DFT results

1. CsPdP4O12 [No. 4]: DFT (r2SCAN) magnetic moment 0.06 μB per atom